Simulation summary

amorphous InGaZnO4 of low density (5.24 g/cm³), In atom (neighbours O at 2.06, 2.06, 2.21, 2.23 and 2.23 Å; nearest metal Zn at 3.14 Å; 5.02 Å from the defect) at an O vacancy (charge +1; the missing O was bonded to 2 Ga and 1 Zn; nearest metals Ga at 1.6 Å, Ga at 1.8 Å, Zn at 2.0 Å, Zn at 3.1 Å and Ga at 3.7 Å)
functional: r2SCAN
remark: a learned potential made the glass; this form is never the stable one in HSE06
site-projected s spin magnetisation (PAW sphere): 0.002 electrons
p-orbital spin population in the atom's PAW sphere: 0.002 electrons
on-site d spin population (PAW sphere): 0.001 electrons

amorphous Ga-Zn oxide (Ga:Zn = 1:1), Zn atom (neighbours O at 1.94, 1.97, 1.97 and 2.04 Å; nearest metal Zn at 2.97 Å; 2.79 Å from the defect) at interstitial H (charge 0; as H on metal; nearest metals Zn at 1.8 Å, Zn at 1.9 Å, Zn at 2.2 Å, Zn at 2.6 Å and Zn at 2.8 Å)
functional: LAK on r2SCAN geometries
remark: a learned potential made the glass; the structure isn't a minimum in HSE06; this form is never the stable one in HSE06
site-projected s spin magnetisation (PAW sphere): -0.002 electrons
p-orbital spin population in the atom's PAW sphere: -0.001 electrons
on-site d spin population (PAW sphere): 0.003 electrons

amorphous Ga2O3, Ga atom (neighbours O at 1.81, 1.86, 1.93 and 1.98 Å; nearest metal Ga at 2.94 Å; 4.92 Å from the defect) at an O vacancy (charge +1; the missing O was bonded to 3 Ga; nearest metals Ga at 1.8 Å, Ga at 1.8 Å, Ga at 1.9 Å, Ga at 3.4 Å and Ga at 3.5 Å)
functional: HSE06 on r2SCAN geometries
remark: a learned potential made the glass; this form is never the stable one in HSE06
site-projected s spin magnetisation (PAW sphere): 0.002 electrons
p-orbital spin population in the atom's PAW sphere: 0.002 electrons
on-site d spin population (PAW sphere): 0.001 electrons